Calculated properties

| Compound | Space group | System | Theory | Result | observed |
|---|---|---|---|---|---|
| B2 Co2 Pr1 | #139 | (101)-oriented surface, slab thickness = 9.9 Å | PBEsol | maximum site-projected spin moment 2.017 μ_B | - |
| N4 Si1 Sn1 Zn2 | #31 | (110)-oriented surface, slab thickness = 8.4 Å | r²SCAN | E_vac − E_CBM 4.00 eV | - |
| paramontroseite VO2 | #62 | (100)-oriented surface, slab thickness = 4.6 Å | WC | WF 5.40 eV | VO2 (P21/c): work function 4.81 eV |
| Pd1 Pt1 Si1 | #129 | - | r²SCAN | DOS near E_F (about ±0.4 eV) 0.204 states/eV per atom | - |
| scheelite LuNbO4 | #88 | - | HISS | calculated smallest direct gap 6.391 eV | - |
| PbSn4SeTe4 | I4/mmm | (100) surface, 4.4 Å film | HSE06 | ionization potential 4.99 eV | - |
| Cu1 Hf1 In1 Pd1 | #216 | (110)-oriented surface, slab thickness = 11.3 Å | HSE06 | WF 4.23 eV | - |
| As2 Se1 Te2 | - | point defect Te_Se[0] in a sheet, 60 atoms/cell | vdW-DF3-opt2 | E_vac − E_CBM 4.38 eV | - |